Computed values

Crystal, Space group, Case, Theory, Remark, Result
AgBiSeCl2, "Cmcm, #63", -, rev-vdW-DF2, -, volume 25.4 Å³ per atom
PrBi2O4I, P4/mmm, -, HSE06, -, calculated band gap 0.00 eV
Lu2YSc3O9, "P3m1, #156", +3% (0001) biaxial strain, r²SCAN, doubtful, energy relative to the unstrained cell 18.87 meV/atom
ScInN2, "Pmm2, #25", +1.5% (001) biaxial strain, PBEsol, -, longest distance from N to its first shell of neighbours 2.341 Å; strain normal to the (001) plane -0.846 %
CdSn2O5, "Cmcm, #63", -1.5% (001) biaxial strain, PBE, -, volume 14.4 Å³ per atom
Sb2Se2Te, -, "atomically thin sheet, in-plane strain: -3%, biaxial", PBE, without LO-TO splitting, highest zone-center phonon frequency 206 cm⁻¹
PtZnAl4, "I422, #97", under uniaxial strain of -1.6% in the [001] direction, LDA, -, lattice constant a 6.152 Å; lattice constant c 4.887 Å; density 6.614 g/cm³; mean distance to the nearest neighbour 2.571 Å; shortest distance from Zn to its first shell of neighbours 2.444 Å; longest distance from Zn to its first shell of neighbours 2.635 Å
Mo4FeNiB4, "C2/m, #12", -, SevenNet-l3i5 (machine-learned potential), without LO-TO splitting, highest zone-center phonon frequency 585 cm⁻¹